1. uncovered (0001) face of ruthenium, surface Ru atom (bonded to H and 9 Ru; level with the adsorbate-free surface's top heavy atom; one of 4 alike) beside the adsorbed product of the step Ru(dmbd)(CO)3 → C9H9O3Ru* + H* (Ru(dmbd)(CO)3 dissociates at a C-H bond of one of the diene's methyls; dmbd = 2,3-dimethylbutadiene), areal coverage of 0.99 per square nanometer: RPBE ΔSCF on r2SCAN+rVV10 geometries (remark: its lab check passed, but had no case like this; the product may have lower forms) Ru 3d5/2 core-electron binding energy (CEBE) from EF on a scale anchored to one measured line 279.65 eV, ruthenium 3d5/2 core-electron binding energy shift (ΔCEBE) from the same level in the substrate -0.35 eV